With HSE06 on r²SCAN geometries, we obtain for an O atom (bonded to 2 In and 2 Zn at 1.91 to 2.26 Å) in melt-quenched amorphous InGaZnO₄ (quench rate 3 K/ps) (defect-free, melt-quenched sample 8) (remark: such values missed their lab check; a learned potential made the glass) an electric quadrupole coupling constant C_Q of the O-17 nucleus of -1.80 MHz.